First-principles data

Crystal; Space group; System; Functional; Remark; E_vac − E_VBM [eV]
SiSb₂Te₄; R3̄m, rhombohedral; two-dimensional (2D) nanosheet, 1 layer thick; HSE; -; 4.94
GaAl₄As₅(100) slab; I4̄m2, tetragonal; t_film = 4.0 Å; vdW-DF3-opt2; -; 5.71
Ca3SeC3; P-6m2; (11-20) surface, 6.1 Å film; TASK; -; 2.89
GeP; P3̄m1, trigonal; two-dimensional (2D) nanosheet, 2-layer slab; rev-vdW-DF2; -; 5.16
YHOS(010) slab; P2₁/m, monoclinic; t_film = 7.7 Å; SCAN+rVV10; -; 5.25
HgZn₄Te₅(100) slab; I4̄m2, tetragonal; t_film = 8.7 Å; GGA-PBEsol; -; 5.04
Ga₂BAs₂Sb(100) slab; Imm2, orthorhombic; t_film = 7.8 Å; DFT-LDA; -; 5.23
ZrTi₂Sn₂Se₁₀; -; two-dimensional (2D) nanosheet; LAK; -; 6.03
NaAg₂AsO₄(100) slab; I4̄2m, tetragonal; t_film = 7.4 Å; HISS; -; 7.34
Al₅PAsSb₃(100) slab; Imm2, orthorhombic; t_film = 8.4 Å; r2SCAN+D3(BJ); -; 5.06
Na₂TiO₃; -; film with its surfaces parallel to the (001) planes, ~8 Å thick; HSEsol; -; 6.08
MgLa2MnO6; R-3; (11-20) surface, 5.5 Å film; HSE; -; 6.87
Pb4SnSSe4; C2/m; (100) surface, 12.3 Å film; MS-PBEl; -; 4.60
InGaAl3P5; Imm2; (010) surface, 7.8 Å film; r2SCAN+D4; -; 5.67
Hf₄ZrS₄Se₆; -; two-dimensional (2D) nanosheet; TASK; -; 6.26
MoAlN₂(112̄0) slab; P3m1, trigonal; t_film = 6.0 Å; HSE; -; 4.08
SrBiSe₂F; P4/nmm, tetragonal; two-dimensional (2D) nanosheet, 1 layer thick; r2SCAN+D4; -; 5.31
Cd₂Zn₃S₄Se(100) slab; Imm2, orthorhombic; t_film = 7.9 Å; optPBE-vdW; -; 6.04
pyrite-type PbO₂(110) slab; Pa3̄, cubic; t_film = 5.7 Å; HSE; -; 7.39
beta-BiFeO₃(001) slab; Pnma, orthorhombic; t_film = 10.7 Å; HSE; "not the ground state; doubtful"; 4.90
Li2CdSiS4; I-4; (100) surface, 14.0 Å film; r²SCAN; -; 5.94
Cd₄HgTe₅(100) slab; I4̄m2, tetragonal; t_film = 6.9 Å; r2SCAN+D3(BJ)-ATM; -; 5.38
WSTe; -; S_W× (6-fold site) in a sheet, cell size N_atoms = 36; r²SCAN; -; 4.94
Si₂GeSn(100) slab; Ama2, orthorhombic; H-passivated thin film, t = 10.0 Å; TPSS; -; 4.51
BeZnTe2; I-42d; (110) surface, 8.3 Å film; r²SCAN; -; 5.54
Al₃BNP₃(010) slab; Cm, monoclinic; t_film = 8.7 Å; DFT-LDA; -; 5.36
Mg2ZnTe3; Cc; (010) surface, 6.7 Å film; DFT-LDA; -; 5.89
Ti₅Se₄(001) slab; I4/m, tetragonal; t_film = 3.4 Å; BEEF-vdW; -; 4.01
SrCuAs(112̄0) slab; P6̄m2, hexagonal; t_film = 10.4 Å; r2SCAN+SOC; -; 3.35
MgHg2S3; Imm2; (010) surface, 18.4 Å film; revTPSS; -; 6.03
Rb2CrCl4; I4/mmm; (100) surface, 5.0 Å film; GGA-PBEsol; -; 3.80
In2TeS; R3m; sheet, 2 layers; rVV10; doubtful; 5.92